Simulation summary

1T-HfSe2 (P-3m1) by PBE+D3(BJ) => heat of formation -1.34 eV atom⁻¹
ordered Zr0.25Ti0.75Si0.75Ge0.25 (Pm) by PET-OMat-S (machine-learned potential) (remark: without LO-TO splitting) => highest-frequency Γ mode without LO–TO splitting 422 1/cm
ordered Ba0.75Ca0.25 (P63/mmc) by PET-OMAD-S (machine-learned potential) => atomic volume 53.7 Å^3/atom
Fe2NiB (Pnma) by GGA-PBE => a-axis length 5.338 Å, unit-cell edge length b 6.580 Å, unit cell dimension c 4.414 Å